At the HSE06+rVV10 on r2SCAN+rVV10 geometries level, lone In atom on a substrate-free pristine GaSe single layer (remark: the same calculation in r2SCAN+rVV10 missed its lab check) shows a binding energy at the most stable site, relative to the free atom (positive = bound) of 0.83 eV and an energy at the penetration transition state, referenced to the free atom of 1.02 eV. At the RPBE ΔSCF on r2SCAN+rVV10 geometries level, an N atom (bonded to 2 H and N) of gaseous tert-butylhydrazine (tBuNHNH2) (isolated molecule) shows a N 1s core ionization energy (vacuum-level reference, calibrated using one measured peak) of 405.36 eV and a N 1s binding energy shift relative to N bonded to 3 H in gas-phase NH$_{3}$ of -0.16 eV. According to HSE06 on r2SCAN geometries, a Zn atom (neighbours O at 1.94, 1.97, 1.98 and 2.00 Å; nearest metal Zn at 2.94 Å; 2.9 Å from the defect) at interstitial H (charge 0; as H on metal; nearest metals Zn at 2.0 Å, Zn at 2.1 Å, Ga at 2.8 Å, Zn at 2.9 Å and Ga at 3.0 Å) in amorphous multicomponent oxide with In, Ga and Zn cations in a mole ratio of 2:2:1 (remark: a learned potential made the glass; this form is never the stable one in HSE06) has an integrated s spin density within the atom's PAW sphere of -0.001 electrons, a spin-up minus spin-down p occupancy of the atom's PAW sphere of -0.001 electrons and a d contribution to the atomic spin moment inside the PAW sphere of 0.000 electrons. At the r2SCAN level, an N vacancy near the interface of SiO2 on Si3N4 (0.7 Å into the amorphous Si3N4 from interface 1, at a site bonded to 3 Si, Fermi level at the VBM of amorphous Si3N4, against N2 molecules) (remark: one site in one model; not checked against measurements) shows a formation energy (q = 0) of 4.70 eV and a formation energy (q = -1) of 6.90 eV. At the r2SCAN level, an In atom (bonded to 5 O; 2.74 Å from the defect) at interstitial H (charge +1; as a hydroxyl; nearest metals In at 2.5 Å, Ga at 2.6 Å, In at 2.7 Å, In at 2.7 Å and In at 2.8 Å) in amorphous multicomponent oxide with In, Ga and Zn cations in a mole ratio of 3:1:1 (remark: not checked against measurements; a learned potential made the glass; without the cell's charged background, about 0.2 eV higher per unit of positive charge; with the core hole its sign may differ) shows an initial-state indium 1s core-electron binding energy minus its mean value in the film without defects of 0.67 eV and an In 1s binding energy shift without final-state effects, relative to the same atom in the absence of the defect of 0.31 eV. At the ωB97M-V//ωB97X-D3(BJ) level, MnH(CO) → MnH + CO (gas phase) (remark: not checked against measurements; a ground state's spin is unsure) shows a BDE at 0 K of 0.70 eV. According to r2SCAN with HSE06 band edges, Mo at the Si position (Mo$_{Si}$) in 3C-carborundum in No. 216 (with the pure elements as reservoirs) (remark: not checked against measurements) has a defect formation energy E^f for a mid-gap Fermi level of 3.56 eV and a lowest-formation-energy charge state at midgap of 1 e. At the scalar-relativistic r2SCAN level, a pair of neutral Nb and W atoms in vacuum (lowest electronic state found, spin-unrestricted) shows a ⟨S^2⟩ at 0.8 Å separation of 0.76, a ⟨S^2⟩ at 0.9 Å separation of 0.75, a ⟨S^2⟩ at 1 Å separation of 0.75, a ⟨S^2⟩ at 1.1 Å separation of 0.75, a ⟨S^2⟩ at 1.2 Å separation of 0.75 and a ⟨S^2⟩ at 1.3 Å separation of 0.75. According to r2SCAN on r2SCAN+rVV10 geometries, a surface Si atom (bonded to 3 O, and to Ge of the adsorbate; 1.7 Å below the adsorbate-free surface's top heavy atom) beside reacted GeH2 (turned into GeH3O (with OH from the slab, on Si)) on (101) surface of α-cristobalite SiO$_{2}$ with a single-silanol density of 4.9 nm⁻² (coverage 0.61 per nm²) (remark: other products may be lower) has a Si Bader charge (ground state) of 2.57 e and a Si Bader charge (core-hole state, incl. hole charge) of 2.45 e. According to HSE06 on r2SCAN geometries, the 90° Shockley partial dislocation in germanium in No. 227 (Burgers vector 1/6⟨112⟩, line along ⟨110⟩, glide plane (111), core structure: glide set, with the double-period reconstruction, dipole array with cores 20 Å apart) (remark: this method missed its lab check) has a HOMO position above bulk E$_{v}$, bulk bandgap 0.77 eV of 0.04 eV and a lowest empty electronic level referenced to the bulk E$_{v}$ (E$_{g}$,bulk = 0.77 eV) of 0.60 eV. At the r2SCAN+rVV10 level, ZrO$_{2}$ in the polar orthorhombic Pca2_1 structure with Gd replacing 12.5% and Si replacing 6.25% of the cations, charge-balanced by vacancies on 3.12% of the O sites (stress-free, one quasi-random Zr26Gd4Si2O62 cell) (remark: the polar phase is strongly distorted) shows an average QTAIM atomic charge of Gd of 2.22 e, an average QTAIM atomic charge of Zr of 2.68 e, an average QTAIM atomic charge of Si of 3.29 e and an average QTAIM atomic charge of O of -1.37 e. At the ωB97M-V//ωB97X-D3(BJ) level, gaseous TiCp(NMe2)3 (name: (cyclopentadienyl)tris(dimethylamido)titanium) shows a ΔE$_{relax}$ (cation, neutral geometry → cation geometry) of -0.52 eV. At the RPBE level, Cr at the Sc position (Cr$_{Sc}$) in scandium trialuminide in No. 221 shows a μ_Cr of the defect atom (local, > 0 if aligned with the cell moment) of 2.76 μB. According to ωB97M-V/C-PCM//B3LYP-D4, the formation of SiF(OH)$_{3}$ and AsH$_{3}$ from HF and Si(OH)$_{3}$(AsH$_{2}$) in aqueous solution (undissociated molecules at 1 mol/L in pure water, no explicit solvent) (remark: checked against only a few measurements) has a Gibbs free energy of reaction at 25 °C of -128.8 kJ mol⁻¹. At the HSE06 level, N on C's site next to N on C's site in C in Fd-3m (in its lowest form at each charge) shows a (0/+1) charge transition level above the VBM of 1.25 eV, a d(E$_{T}$ − E$_{V}$)/dp, +1/0 level of 3 meV/GPa and a linear pressure coefficient of E$_{CBM}$ − ε(+1/0) of 2 meV/GPa. At the HSE06 level, boron ad-atom on a single freestanding sheet of 2H-phase WSe$_{2}$ (remark: the same atoms are lower as another defect; such values missed their lab check) shows a (0/+1) charge transition level above the VBM of 1.00 eV, a (0/+1) charge transition level below the CBM of 1.08 eV and a Fermi-level position of the +1/0 charge-state transition, with the vacuum level as zero of -4.47 eV. At the RPBE//rev-vdW-DF2 level, the reaction Ru(cymene)* + O* → Ru* + cyclo[C(CH(CH3)2)CHCHC(CH3)(O)CHCH]* on Ru(10-11) (cymene: p-cymene) (remark: this method puts whole depositions too far uphill) shows a Δ$_{r}$E for separately adsorbed species of 1.51 eV. At the PBEsol ΔSCF on r2SCAN+rVV10 geometries level, a surface O atom (bonded to H and 3 Hf; donating an H bond to O; 1.5 Å below the adsorbate-free surface's top heavy atom) beside reacted acetic acid (split into C2H3O2 (on Hf) and H (on O)) on hydroxylated monoclinic HfO2(-111), with 2.3 terminal OH, 2.3 bridging OH and 2.3 H2O per nm² (coverage 0.76 per nm²) (remark: its lab check passed, but had no case like this; other products may be lower) shows a binding energy E$_{b}$ of the oxygen 1s level with respect to the vacuum level of the surface without adsorbates (calibrated to one measured line) of 536.27 eV and a ΔE$_{B}$(O 1s) relative to the substrate line of 1.39 eV. According to RPBE-D3//r2SCAN+rVV10, SiH$_{2}$Cl$_{2}$(ads) on surface-fluorinated wurtzite-structure ZnO(10-10) with 11.9 F per 100 Å² (coverage 0.75 per nm², reacted: split into SiH2FCl (with F from the surface, unbound) and Cl (on Zn), 1 Si-Cl bond opened) (remark: not checked against measurements; the surface is metastable, as it has a lower form; other products may be lower) has an E$_{ads}$ for reactive adsorption from the gas phase (negative if exothermic) of -1.15 eV. At the rev-vdW-DF2 with spin-orbit coupling level, bilayer PtS$_{2}$ stacked AbC AcB with one layer rotated in plane by 180° (under a vertical pressure of 1 GPa, sites lettered from the bottom, anions in capitals) (remark: not checked against measurements) shows a theoretical band gap E$_{g}$ of 1.0 eV. At the r2SCAN+rVV10 level, α-PbO2-type TiO2 with 4 Sc for Ti and 4 Ta for Ti in 8 formula units (lowest arrangement found, stress-free) (remark: this method missed its lab check; these methods wrongly put other TiO2 phases below rutile; the α-PbO2-type cell's phonons weren't tested) shows a ΔE$_{tot}$ w.r.t. the rutile-type phase of -59.9 meV per formula unit. According to HSE06 on r2SCAN geometries, an O atom (bonded to 1 In, 1 Ga and 1 Zn; to 1 In, 1 Ga and 2 Zn without the defect; 2.56 Å from the defect) at an O vacancy (charge +2; the missing O was bonded to 1 In, 1 Ga and 1 Zn; nearest metals Zn at 2.3 Å, In at 3.3 Å, Ga at 3.3 Å and In at 3.6 Å) in low-density a-InGaZnO$_{4}$ (ρ = 4.75 g/cm³) (remark: such values missed their lab check; a learned potential made the glass) has a ¹⁷O NMR quadrupolar coupling parameter C_Q of -3.59 MHz. According to unimolecular rate theory on CCSD(T)//PBE0-D3(BJ), gaseous Al(N(CH3)2)2Cl (10 Pa in 100 Pa of N2) (remark: the same calculation in ωB97M-V missed its lab check on main-group rates) has a common logarithm of the total one-step unimolecular decomposition rate constant, in s⁻¹, at 100 °C of -11.9, a common logarithm of the total one-step unimolecular decomposition rate constant, in s⁻¹, at 200 °C of -6.5, a common logarithm of the total one-step unimolecular decomposition rate constant, in s⁻¹, at 300 °C of -3.0, a common logarithm of the total one-step unimolecular decomposition rate constant, in s⁻¹, at 400 °C of -0.6 and a thermal decomposition temperature, defined by k = 0.01 s⁻¹ for total one-step unimolecular decomposition of 340 °C. At the HSE06-D3//r2SCAN+rVV10 level, SiH2(NEt2)2 adsorbed on β-Si3N4(0001) with 6.0 F and 6.0 NH per nm² (coverage 0.67 per nm², intact) (remark: not checked against measurements) shows an adsorption energy (negative if bound) of -0.81 eV.